amorphous In-Zn oxide (In:Zn = 2:1), O atom (bonded to 2 In and 1 Zn; 2.97 Å from the defect) at interstitial H (charge -1; as H on metal; nearest metals In at 1.9 Å, In at 2.1 Å, In at 3.6 Å, In at 3.7 Å and In at 3.8 Å)
functional: HSE06 on r2SCAN geometries
remark: such values missed their lab check; a learned potential made the glass; usually not the lowest form at this charge
NQCC C_Q for ¹⁷O: 5.15 MHz